Calculated properties

GW (G₀W₀@PBE) run on NaLiPNbS6 (space group R3) finished: calculated minimum direct energy gap = 2.066 eV
SCAN run on NaKGeF6 (space group F-43m) finished: calculated minimum direct energy gap = 7.010 eV
HSE run on InScO3 (space group R-3c) finished: calculated minimum direct energy gap = 3.530 eV
HSE run on TiZrPbSrO6 (space group P4mm), +1.5% uniaxial strain along [001] finished: calculated minimum direct energy gap = 3.877 eV